First-principles data

The (100) surface of Al1 As2 Ga2 Sb1 (#44) (8.3-Å-thick slab) was studied in PBE+rVV10L (remark: doubtful: it includes the strain energy of another functional's geometry), where its surface formation energy equals 0.68 J/m2.
The (11-20) surface of GaAl2N3 (P3m1) (4.7 Å film) was studied in PBE+D3 (remark: doubtful: it includes the strain energy of another functional's geometry), where its surface formation energy equals 2.47 J/m2.
Within DFT-LDA, the (010) surface of Pd7Se2 (P21/c) (8.0 Å film) (remark: doubtful: it includes the strain energy of another functional's geometry) is found to have a surface formation energy of 1.36 J/m2.
The (100) surface of Al2 Nb1 Ni1 (#119) (7.5-Å-thick slab) was studied in MACE-MPA-0 (machine-learned potential), where its surface formation energy equals 1.67 J/m2.
Within r2SCAN meta-GGA, the (010) surface of Al1 B1 N2 (#8) (4.0-Å-thick slab) is found to have a surface formation energy of 2.81 J/m2.
Within WC, the (110) surface of Os1 Zr1 (#221) (13.9-Å-thick slab) (remark: doubtful: it includes the strain energy of another functional's geometry) is found to have a surface formation energy of 2.56 J/m2.
Within SCC-DFTB (tight binding), the (100) surface of AgSi4 (Fmmm) (7.4 Å film) is found to have a surface formation energy of 0.40 J/m2.
The (110) surface of B1 C2 N1 (#17) (5.1-Å-thick slab) was studied in DFT (PBEsol), where its surface formation energy equals 2.41 J/m2.
The (101) surface of ThCr2Si2-type BaRu2As2 (#139) (4.0-Å-thick slab) was studied in r2SCAN meta-GGA (remark: doubtful: it includes the strain energy of another functional's geometry), where its surface formation energy equals 1.29 J/m2.
The (001) surface of sodium thiophosphate (#217) (17.3-Å-thick slab) was studied in DFT (PBEsol), where its surface formation energy equals 0.31 J/m2.
Within r2SCAN+rVV10, the (001) surface of NaCl-type thorium mononitride (5.1-Å-thick slab) (remark: doubtful: it includes the strain energy of another functional's geometry) is found to have a surface formation energy of 1.50 J/m2.
Within DFT (PBE), the (001) surface of iron (#225) (15.3-Å-thick slab) (remark: doubtful: it includes the strain energy of another functional's geometry) is found to have a surface formation energy of 3.40 J/m2. When Fe (δ, Im-3m) is measured, the mean surface energy is 2.08 J/m² (polycrystal).
The (010) surface of RuCoNi (P21/m) (5.1 Å film) was studied in DFT (PBEsol), where its surface formation energy equals 2.93 J/m2.
The (110) surface of Si4 V1 W1 (#12) (11.7-Å-thick slab) was studied in DFT (PBEsol), where its surface formation energy equals 2.54 J/m2.
Within DFT (PBEsol), the (110) surface of In1 N3 Sc2 (#139) (9.1-Å-thick slab) is found to have a surface formation energy of 1.13 J/m2.
Within MACE-MPA-0 (machine-learned potential), the (100) surface of Sr2ZrTiO6 (I4/m) (5.6 Å film) is found to have a surface formation energy of 0.76 J/m2.